{"compound": "LiGaHfBr6", "space_group": "P-31c", "method": "DFT-HSE06", "calculated E_g^dir [eV]": 3.09, "calculated energy gap including spin-orbit interaction [eV]": 2.75, "calculated E_g^dir (with SOC) [eV]": 3.03}
{"compound": "K2RaIrO4 (potassium radium iridium oxide)", "space_group": "I-4m2", "method": "DFT-HSE06", "calculated E_g^dir [eV]": 2.35}
{"compound": "Mn2SrPN2", "space_group": "P21", "method": "DFT-HSE06", "calculated E_g^dir [eV]": 0.77}
{"compound": "SrSn3O4 (strontium tin oxide)", "space_group": "P-62c", "method": "DFT-HSE06", "calculated E_g^dir [eV]": 2.35, "calculated energy gap including spin-orbit interaction [eV]": 2.34, "calculated E_g^dir (with SOC) [eV]": 2.34}